Simulation summary

At the r2SCAN+D3(BJ) level, a neutral Ti-on-vanadium antisite defect (Ti_V) (next to 4 Ir and 4 V) in TiV2Ir (F-43m) (32 atoms per supercell) shows a density of states N(E) averaged over approximately EF ± 0.4 eV of 0.856 states/eV per atom.
At the DFT-HSE06 level, Cu3AlGa2Te6 (P31m) shows a calculated band gap of 0.00 eV.
According to optB88-vdW, Hf5CuPb3 (P63/mcm) has a density of states N(E) averaged over approximately EF ± 0.4 eV of 0.729 states/eV per atom.
At the DFT-PBEsol level, Ge5Si (C2/m) shows a lowest q = 0 optical phonon frequency ν_opt (minus sign if imaginary) of 59.51 1/cm.
At the DFT-PBEsol level, CaZn3RuO6 (R-3c) shows a total magnetic moment per atom of 0.18 μB/atom.
At the DFT-PBEsol level, La4GeBiTe2 (P2/m) shows a density of states N(E) averaged over approximately EF ± 0.4 eV of 0.352 states/eV per atom.
According to AM05, a neutral Te vacancy in Mg2Zn2Se3Te (Cm) (32-atom cell, from the pure elements) (remark: doubtful: it includes the strain energy of another functional's geometry) has a formation enthalpy of 3.05 eV.
According to DFT-HSE06, Sc2MnNiO6 (P21/c) (remark: not the ground state) has a largest single-site spin moment (m_max) of 2.764 μB.
At the LAK level, a neutral Ga-on-Sc antisite in ScGaAlN3 (Cmc21) (24-atom cell, from the pure elements) (remark: doubtful: it includes the strain energy of another functional's geometry) shows a formation enthalpy of 2.35 eV.
At the DFT-r2SCAN level, double perovskite NaMgLaWO6 (C2/m) shows a lattice parameter along the a axis of 7.768 Å, a unit cell dimension b of 7.858 Å and a c of 7.873 Å.
According to SG4, Ca3ScAu4 (P4/mmm) has a density of states N(E) averaged over approximately EF ± 0.4 eV of 0.602 states/eV per atom.
According to AM05, the (10-10) surface of La6GaSn2 (P-62m) (21.2 Å film) has a density of states N(E) averaged over approximately EF ± 0.2 eV of 1.286 states/eV per atom.
At the DFT-HSE06 level, Zn substituting for Cu (9-fold site) in Sc3Cu4Sn2 (P31m) (1 in 12) shows a density of states N(E) averaged over approximately EF ± 0.4 eV of 0.411 states/eV per atom.
According to DFT-r2SCAN, the (110) surface of V9Mo2 (C2/m) (11.9 Å film) has a mean nearest-neighbour (NN) spacing of 2.480 Å, a vertical distance between the film's topmost and bottommost nuclei of 10.89 Å and a minimum distance between any two atoms of 2.295 Å.
According to DFT-PBEsol, Sc4IrNi2(0001) (R-3m) (slab thickness = 7.2 Å) has a work function Φ of 2.65 eV.
According to DFT-HSE06, the (110) surface of Zr2FeIn (P4/mmm) (4.4 Å film) (remark: doubtful) has a work function Φ of 3.98 eV.